Computed values

Q: What does r2SCAN+rVV10 give for Ba3BiTe (space group P21/m)?
A: The elastic constant (C46) is -1.3 GPa.

Q: What does r²SCAN give for Al6Rh (space group Cmcm)?
A: The volume is 15.5 Å³/atom.

Q: What does r²SCAN give for CaPt2InSn (space group P21/m)?
A: The field gradient Vzz (Ca) is 2.08 ×10²¹ V/m², the field gradient's asymmetry (Ca) is 0.82, the quadrupole coupling size (Ca) is 2.05 MHz, the highest NQR line (Ca) is 0.408 MHz, the field gradient Vzz (In) is 1.95 ×10²¹ V/m² and the field gradient's asymmetry (In) is 0.83.

Task: estimate the r2SCAN+rVV10 shifted to the HSE06 gap result for Bi2Pb3Se2S4 (space group R-3m).
Answer: refractive index at 589 nm (across c) 4.98 and refractive index at 589 nm (along c) 4.54